[r²SCAN+rVV10] Cu_4/SiO2(101) (α-cristobalite, 4.9 Si-H nm⁻²), most stable isomer not lying flat on the surface: min. d(Cu–Cu), intracluster = 2.22 angstrom, shortest adsorbate–H(surface) distance = 1.65 angstrom, cluster net charge from Bader analysis = 0.03 e, net Hirshfeld spin moment of the cluster = 0.0 μ_B, energy to detach the cluster from the support with its shape held frozen (positive if bound) = 1.40 eV
[r²SCAN+rVV10] 4-atom copper cluster adsorbed on the (2×1)-reconstructed Si(100) surface passivated by one NH2 and one H per dimer, with all NH2 aligned on one side of the row, most stable isomer not lying flat on the surface (remark: an atom lies within the surface): min. d(Cu–Cu), intracluster = 2.38 angstrom, shortest adsorbate–H(surface) distance = 1.69 angstrom, cluster net charge from Bader analysis = 0.09 e, net Hirshfeld spin moment of the cluster = 0.0 μ_B, energy to detach the cluster from the support with its shape held frozen (positive if bound) = 5.86 eV
[r²SCAN+rVV10] Cu_2 on O-terminated TiN(111), O filling every site of the next N layer, most stable isomer not lying flat on the surface (remark: an idealized termination): min. d(Cu–Cu), intracluster = 2.19 angstrom, shortest adsorbate–O(surface) distance = 1.86 angstrom, cluster net charge from Bader analysis = 0.34 e, net Hirshfeld spin moment of the cluster = 0.3 μ_B, energy to detach the cluster from the support with its shape held frozen (positive if bound) = 1.38 eV
[r²SCAN+rVV10] 4-atom Cu cluster on the Ir(111) surface, lowest-energy 2D structure, lying flat: min. d(Cu–Cu), intracluster = 2.48 angstrom, shortest adsorbate–Ir(surface) distance = 2.47 angstrom, cluster net charge from Bader analysis = 0.73 e, net Hirshfeld spin moment of the cluster = 0.0 μ_B, energy to detach the cluster from the support with its shape held frozen (positive if bound) = 9.29 eV